{"compound": "W substituting for Cu at the (211) twin boundary in θ-CuAl2", "system": "solute on the Cu site 3.1 Å away from the interface plane, boundary area of 0.74 nm² per solute atom", "method": "r2SCAN", "remark": "not checked against measurements", "segregation energy from a substitutional site in bulk CuAl2 (negative if bound) [eV]": -0.24}
{"compound": "Si at a Cu site of the metastable coincidence interface joining the Al-terminated (001) face of θ-CuAl2 to the N-terminated (0001) face of WC-type TaN", "system": "solute replacing the most open Cu atom, one per 1.08 nm², 3:15 surface-cell coincidence, 15° rotation, strain on TaN 0.1% and -3.7%", "method": "r2SCAN", "remark": "not checked against measurements; an idealized interface, with no sites tried inside the TaN; the clean interface may be only metastable; a lower structure may exist", "segregation energy from a substitutional site in bulk CuAl2 (negative if bound) [eV]": -0.36}